1. (1,5-cyclooctadiene)(ethylcyclopentadienyl)iridium adsorbed on bare Cu(111), coverage 0.67 per nm², intact: r²SCAN+rVV10 shortest H_ads–Cu_surf bond distance 2.13 Å, largest Δd(C-H) on adsorption 0.018 Å, largest Δd(Ir-C) on adsorption -0.012 Å